Crystal, Space group, Case, Theory, Conduction band minimum below the vacuum level [eV]
SnSb2Te4, R-3m, "sheet, 2 layers", vdW-DF2, 4.43
AlAsGa2Sb2, P3m1, "(11-20) surface plane, 6.4 Å thick", PBE, 4.53